Computed values

Crystal & Space group & Method & Result \\
\hline
Cu1 O24 P6 Ti3 V2 & P1 & r2SCAN+U shifted to the HSE06 gap & refractive index at 589 nm (at 58° from c) 1.92; refractive index at 589 nm (at 56° from b) 1.94; refractive index at 589 nm (at 32° from c) 2.32 \\
C$_{15}$H$_{8}$Cl$_{4}$N$_{2}$O & P$\bar{1}$ & r2SCAN+rVV10 shifted to the HSE06 gap & refractive index at 589 nm (at 31° from a) 1.74; refractive index at 589 nm (at 45° from c) 2.02; refractive index at 589 nm (at 39° from b) 2.19 \\
C$_{2}$H$_{2}$BrN$_{3}$Zn & P2$_{1}$/c & r2SCAN+rVV10 shifted to the HSE06 gap & refractive index at 589 nm (at 21° from a) 1.68; refractive index at 589 nm (along b) 1.70; refractive index at 589 nm (at 47° from c) 1.79 \\
Bi1 F8 K1 Sn2 & P2/m & r2SCAN+rVV10 shifted to the HSE06 gap & refractive index at 589 nm (along a) 1.82; refractive index at 589 nm (along b) 1.82; refractive index at 589 nm (perpendicular to the ab plane) 1.95 \\
La2 O1 S2 & Cmc2$_{1}$ & r2SCAN shifted to the HSE06 gap & refractive index at 589 nm (along a) 2.48; refractive index at 589 nm (along b) 2.43; refractive index at 589 nm (along c) 2.46 \\
ZnInAlTe2Se2 & C2 & r2SCAN+rVV10 shifted to the HSE06 gap & refractive index at 589 nm (perpendicular to the ab plane) 2.93; refractive index at 589 nm (along b) 2.94; refractive index at 589 nm (along a) 3.34 \\
SrCaNp2O8 & P2/c & r2SCAN shifted to the HSE06 gap & refractive index at 589 nm (at 16° from c) 2.23; refractive index at 589 nm (at 28° from a) 2.28; refractive index at 589 nm (along b) 2.43 \\
Ag1 Al1 In4 Se8 & P$\bar{4}$2m & r2SCAN+rVV10 shifted to the HSE06 gap & refractive index at 589 nm (across c) 2.78; refractive index at 589 nm (along c) 2.96 \\
Ge1 K1 Rb1 S2 Se1 & C2/m & r2SCAN+rVV10 shifted to the HSE06 gap & refractive index at 589 nm (along b) 1.97; refractive index at 589 nm (perpendicular to the bc plane) 2.09; refractive index at 589 nm (along c) 2.17 \\
K1 Na1 Nb1 O5 Sm1 & P4/nmm & r2SCAN shifted to the HSE06 gap & refractive index at 589 nm (across c) 1.91; refractive index at 589 nm (along c) 1.89 \\
CaAl2Se4 & I422 & r2SCAN+rVV10 shifted to the HSE06 gap & refractive index at 589 nm (across c) 2.45; refractive index at 589 nm (along c) 2.57 \\
Pb3Bi2Se2S4 & R-3m & r2SCAN shifted to the HSE06 gap+SOC & refractive index at 589 nm (across c) 4.76; refractive index at 589 nm (along c) 4.53 \\